Simulation summary

According to HSE06, TaNbW2Co12 (space group Fmm2) has a net spin moment of 0.85 μ_B/atom. According to HSE06, Mn₂Li₃NaBr₄Cl₄ (space group #6) has a net spin moment of 0.71 μ_B/atom. At the PBEsol level, Bi₄CeLaLi₆ (space group #12) shows a net spin moment of 0.08 μ_B/atom. At the HSE06 level, a (100)-oriented Ni₄Pd₄Pt surface (space group #139) (d_slab = 8.0 Å) shows a net spin moment of 0.63 μ_B/atom. According to SOGGA, a (101)-oriented film of La₂CaO₂ (~12 Å thick, indexed on the ordered crystal's axes, outermost La replaced by Pr) (remark: doubtful) has a net spin moment of 0.35 μ_B/atom. According to r²SCAN, the (101) surface of Fe8Si (space group I4/mmm) (12.5 Å film) (remark: doubtful: this method may have relaxed the cell to another structure than the given one) has a net spin moment of 2.38 μ_B/atom. According to r²SCAN, NiAu2Ag3Pd6In3 (space group Cm) (remark: doubtful: the run may have ended in a false, metastable or unconverged electronic or spin state) has a net spin moment of 0.07 μ_B/atom. According to PBEsol, Co₄LaCaP₄ (space group #123) has a net spin moment of 0.20 μ_B/atom. According to r2SCAN+rVV10, β-RbCrCl3 (space group C2/m) (remark: not the ground state) has a net spin moment of 0.80 μ_B/atom. At the r²SCAN level, a (101)-oriented CoLaSb₂ surface (space group #129) (d_slab = 4.0 Å) shows a net spin moment of 0.29 μ_B/atom. According to r²SCAN, inverse trirutile V₂WO₆ has a net spin moment of 0.44 μ_B/atom. At the r²SCAN level, the (10-10) surface of PdNiF6 (space group R-3) (4.3 Å film) (remark: doubtful) shows a net spin moment of 0.42 μ_B/atom.